Ga₂NaPt₂ (P4/mbm, #127) by r2SCAN -> Pt 5d orbital occupancy per atom 9.0, platinum 5d band centre (filled states only, Fermi level at zero) -3.83 eV, Ga 4s orbital occupancy per atom 1.1, gallium 4s band centre (filled states only, Fermi level at zero) -7.64 eV, Ga 4p orbital occupancy per atom 2.3, gallium 4p band centre (filled states only, Fermi level at zero) -4.43 eV
Ca₃Mg₁₂Rh₄ (P6₃/mmc, #194) by r2SCAN -> calcium 3d density of states at the Fermi energy per eV per calcium atom 0.56, rhodium 4d density of states at the Fermi energy per eV per rhodium atom 0.42
AlHf₂Zn (Amm2, #38) by r2SCAN -> color coordinate L* 73, colour parameter a* 0.00, CIE b* 8, chroma in the CIE L*a*b* colour space 8
C₁₂H₁₄N₄O₄ (P1̄, #2) by r2SCAN+rVV10 -> mean Bader basin volume V_Bader of C 8.8 Å^3, mean Bader basin volume V_Bader of H 6.1 Å^3, mean Bader basin volume V_Bader of O 15.4 Å^3, mean Bader basin volume V_Bader of N 10.0 Å^3
BiO₆RhSr₂ (C2/m, #12) by r2SCAN -> enthalpy of formation -1.9 eV atom⁻¹
Cs₃O₃Ru (Cmcm, #63) by HSE06 -> theoretical VBM–CBM gap 2.4 eV
Y6NiAl2 (P-62m) by r2SCAN -> spectral reflectance R(λ) at 450 nm 49 %, spectral reflectance R(λ) at 550 nm 47 %, spectral reflectance R(λ) at 633 nm 45 %, spectral reflectance R(λ) at 650 nm 45 %
AgAl₂BaSn (I4mm, #107) by r2SCAN -> barium 5d density of states at the Fermi energy per eV per barium atom 0.37, silver 4d density of states at the Fermi energy per eV per silver atom 0.052, aluminum 3p density of states at the Fermi energy per eV per aluminum atom 0.28, tin 5s density of states at the Fermi energy per eV per tin atom 0.010, tin 5p density of states at the Fermi energy per eV per tin atom 0.22